## amorphous In-Zn oxide (In:Zn = 2:1), O atom (bonded to 3 In and 1 Zn at 2.01 to 2.26 Å), defect-free, quenched sample 4
HSE06 on r²SCAN geometries results
remark: such values missed their lab check; a learned potential made the glass
¹⁷O quadrupolar coupling constant C_Q: 1.17 MHz

## reactant complex of the gas-phase protolysis MoO2(acac)2 + CH3OH → MoO2(CH3O)(acac) + Hacac, singlet; Hacac: acetylacetone (enol), acac: acetylacetonate
ωB97M-V//ωB97X-D3(BJ) results
remark: not checked against measurements
relative enthalpy at 298 K (vs. separated reactants): -35.2 kJ/mol

## fluorinated m-HfO2(-111) at a coverage of 18.3 F atoms nm⁻², surface Hf atom (bonded to 3 O and 4 F, and to O of the adsorbate; 2.1 Å below the adsorbate-free surface's top heavy atom) beside intact adsorbed CoCp(CO)2, coverage = 0.76/nm2
HSE06 ΔSCF on r²SCAN+rVV10 geometries results
remark: its lab check passed, but had no case like this; the surface is metastable, as it has a lower form; its calibration, in a metal, may not carry over; a bond of the surface opens; less sure, as electrons probably drifted into a level that the hole pulls down; less sure for a transition metal in a compound
Hf 4f7/2 binding energy (referenced to the vacuum level of the adsorbate-free surface, calibrated to one measured line): 24.65 eV

## an N vacancy near the interface of Si3N4 on GaN(1-100), 6.3 Å into the GaN from interface 2, at a site bonded to 4 Ga
HSE06 results
remark: one site in one model
net spin moment, q = -1: 0.00 Bohr magnetons
shortest Ga···Ga separation across the vacancy, charge state -1: 2.65 Å

## mercury-doped GaSb (F-43m) with a dopant concentration of 5.5×10²⁰ atoms/cm³ (3.12% of the gallium replaced), neutral dopants in a periodic supercell, undoped r2SCAN+rVV10 lattice parameters
r2SCAN results
remark: not checked against measurements
SOC-induced change in E_VBM − EF (undoped host, rigid-band approximation, same hole concentration): 0.173 eV

## non-crystalline In–Ga–Zn oxide with [In]:[Ga]:[Zn] = 1:2:1, O atom (neighbours Ga at 1.90 Å (which has 4 O), Ga at 1.94 Å (4 O), Zn at 2.11 Å (4 O), In at 2.39 Å (5 O)), pristine structure from quench run 6, 1 eV line broadening, absolute energy scale set by the measured peak of ZnO
r²SCAN with half a core hole results
remark: not checked against measurements; a learned potential made the glass
O K-edge XAS peak cross-section (1st of 2 peaks): 1.38 Mb
O K-edge absorption cross section at the 2nd of 2 peaks: 1.25 Mb

## (Al,Gd):HfO2, tetragonal P42/nmc, 6.25% Al plus 6.25% Gd cation-site substitution with compensating vacancies on 3.12% of O sites, relaxed lattice parameters and positions (zero stress), one Hf28Al2Gd2O62 SQS, no configurational averaging
PBEsol results
remark: the same calculation in r2SCAN+rVV10 missed its lab check; the polar phase is strongly distorted; the tetragonal cell is distorted, and is tetragonal only on average
energy difference from the polar Pca2_1 phase, E − E(Pca2_1): -40.9 meV per formula unit

## tellurium-doped BAs (F-43m) with a dopant concentration of 5.7×10²⁰ atoms/cm³ (1.56% of the arsenic replaced), periodically repeated neutral dopants, lattice constants fixed at the undoped r2SCAN values, no SOC
LAK on r²SCAN geometries results
remark: the same calculation in HSE06 missed its lab check
electron optical mass (pristine host, rigid-band model, same carrier concentration): 0.335 mₑ
unscreened Drude plasma frequency of the pure host with equivalent rigid-band electron doping: 1.53 eV

## the gas-phase ligand exchange CuI + SiH2Cl2 → CuH + SiHCl2I
ωB97X-D3(BJ) results
length of the reacting Cu–I bond in the first reactant: 2.37 Å
Cu–I Mayer bond order in the first reactant (reacting bond): 1.04
atomic charge of Cu in the first reactant from Hirshfeld population analysis: 0.36 e
d(Si–H) of the reacting bond in the second reactant: 1.47 Å
MBO of the reacting Si–H bond in reactant 2: 0.94
Hirshfeld charge on Si in the second reactant: 0.35 e

## sinoite (Si2N2O), nearest-neighbor B_Si–P_Si pair, charge +1, spin 1/2, about C1 symmetry, nucleus: O with 2 Si at 1.61 to 1.65 Å, 2.69 Å from the atom with the most spin
HSE06 results
remark: not fully relaxed
¹⁷O hyperfine coupling (Axx + Ayy + Azz)/3: -12.2 MHz
electron–nuclear dipolar coupling constant T for ¹⁷O (A∥ = A_iso + 2T): -4.26 MHz
¹⁷O CQ: -5.38 MHz
asymmetry parameter of the electric-field-gradient (EFG) tensor: 0.18
N↑ − N↓ in the atom's Voronoi cell: 0.022 electrons
PAW-sphere s spin population of the atom: 0.002 electrons

## In-Zn-O in the amorphous phase (In:Zn at. ratio 1:1), O atom (bonded to 2 In and 2 Zn; 3.54 Å from the defect) at an O vacancy with one H 2.0 Å away (charge -1; as H on metal; the missing O was bonded to 1 In and 3 Zn; the metals nearest to the vacant site are In at 1.6 Å, Zn at 1.9 Å, Zn at 2.1 Å, Zn at 2.6 Å and Zn at 3.3 Å)
LAK on r²SCAN geometries results
remark: such values missed their lab check; a learned potential made the glass; it may ionize in a larger cell; metals trap two of the electrons, and in HSE06 such forms are almost never as stable as charge +1; the sign means little, as η is near 1
¹⁷O quadrupolar coupling constant C_Q: 1.63 MHz

## 2H-WSe2, nearest-neighbor Ta_W–Vac_Se pair, 2H polytype, at the measured lattice, charge -1, atom: W with 5 Se at 2.50 to 2.54 Å and 1 Ta at 3.09 Å, 2.5 Å from the defect
r2SCAN results
QTAIM atomic charge of W in the ground state: 0.83 e
change in W Bader charge relative to the perfect crystal: -0.25 e